Simulation summary

PbCaTe2 (R-3m), NM calculation; r2SCAN+rVV10; B0: 43 GPa